DFT results

r2SCAN shifted to the HSE06 gap+SOC gives CsSrI₃ in Cmcm an energy at which direct absorption first reaches 1 per micrometre of 4.89 eV, a calculated onset–gap separation (E_onset − E_gap) of 0.42 eV, an energy at which direct absorption first reaches 10 per micrometre of 5.47 eV, a linear absorption coefficient (direct transitions, 589 nm) of 0.00 per μm and a limiting efficiency of a 0.5-micrometre-thick solar cell based on the direct absorption spectrum of 0.0 %.
DFT-r2SCAN predicts that V₃W₃Mo₂ in Immm has an imaginary dielectric function ε_2 (interband only) at 3 eV of 21 and an imaginary dielectric function ε_2 (interband only) at 5 eV of 20.
DFT-r2SCAN gives Ti5Rh6Sn in Immm an electronic density of states at the Fermi level N(E_F) of 0.50 per eV per atom.
DFT-r2SCAN gives TaNiAu in C2/m a shear elastic modulus of 60.5 GPa, a modulus of elasticity in tension of 166 GPa, a Poisson's coefficient ν of 0.37, a ρ of 16.1 g cm⁻³, a bulk modulus B of 209 GPa and a universal elastic anisotropy index of 5.0.
DFT-r2SCAN gives Ta2NbIr in Fm-3m a C11 of 452 GPa, a C12 of 148 GPa and a C44 of 95.4 GPa.
DFT-r2SCAN gives Y₂IrPd₃Ga₄ in P4̄m2 a width of the hyperbolic region of 0.00 eV and a mean imaginary dielectric constant ε₂ due to interband transitions at wavelengths of 800 to 2500 nm of 36.
r2SCAN+rVV10 gives FrNaCdSe₂ in I4̄m2 a NN Cd–Se separation of 2.75 angstrom, a NN Na–Se separation of 2.75 angstrom and a NN Fr–Se separation of 3.87 angstrom.
DFT-r2SCAN predicts that Ni8In2Sb in C2/m has an electronic density of states at the Fermi level N(E_F) of 0.82 per eV per atom.